{"compound": "CdZn2STe2", "space_group": "Imm2", "method": "r²SCAN", "effective mass of electrons [m_0]": 0.12}